Simulation summary

B1 Nb2 Ru6 [Fm-3m], (111)-oriented surface, 18.2 Å film | r2SCAN+D3(BJ)-ATM | specific surface energy: 3.1 J/m2
LiRuBi2O6 [P21/c], neutral Bi-on-Li antisite, 40-atom cell, from the pure elements | DFT-HSE06 (remark: not the ground state; doubtful: it includes the strain energy of another functional's geometry) | ΔEf: 2.5 eV
Au1 Pt1 [P4/nmm], neutral Au antisite on the Pt site, 36-atom cell | r2SCAN+D3(BJ)-ATM | density of states within about 0.4 eV of the Fermi energy: 0.737 states/eV per atom
molybdenum diarsenide [C2/m] | DFT-r2SCAN | shortest nearest-neighbor distance: 2.438 Å
Al2 Nb1 Ni1 [P4/mmm], (110)-oriented surface, 4.0 Å film | r2SCAN+rVV10 (remark: doubtful) | density of states within about 0.2 eV of the Fermi energy: 0.426 states/eV per atom
K1 S2 Tb1 [R-3m], (11-20)-oriented surface, 4.0 Å film | DFT-PBEsol (remark: doubtful: the run may have ended in a false, metastable or unconverged electronic or spin state) | vacuum work function: 3.7 eV
Ru6TaMo5Ni4 [Fmm2] | DFT-r2SCAN | mean Ta–neighbor distance (12 nearest neighbors): 2.744 Å
Cd1 Pb3 S1 Se3 [Imm2], 2D slab, 2 layers | DFT-HSE06 | electron band mass: 0.24 m_e
ordered GaTe₀.₅S₀.₅, Sn-on-Ga substitution (next to 1 Ga and 3 Te) in a sheet, 1 in 18 | DFT-PBEsol (remark: doubtful) | vacuum work function: 3.9 eV
ordered Rb₀.₅Na₀.₅PbAs [Cm] | DFT-PBEsol | atomic volume: 31 Å³/atom
Ti2Ag [I4/mmm], W substituting for Ag, 1 in 9 | DFT-HSE06 | density of states within about 0.4 eV of the Fermi energy: 0.418 states/eV per atom
Co3 Ta2 [Fdd2] | DFT-HSE06 (remark: doubtful: it includes the strain energy of another functional's geometry) | enthalpy of formation: 0.2 eV per atom